Calculated properties

| formula | system | functional | remark | net Ru growth per cycle (100 °C) [atoms/nm²] |
|---|---|---|---|---|
| two-step thermal ALD cycle for Ru on Ru(10-11) (Ru(cymene)(chd) followed by H2O) | doses: 10 Pa for 2 s then 100 Pa for 10 s, with 5 s purges, chd: 1,3-cyclohexadiene, cymene: p-cymene | a mean-field microkinetic model on optB88-vdW//rev-vdW-DF2 (worse than guessing on published processes) | this model missed its lab check; the model has no sink for the precursor's carbon, so any that stays limits growth; no growth of Ru, with solid C favoured; that may be false, as this functional puts deposition too far uphill | 0.00 |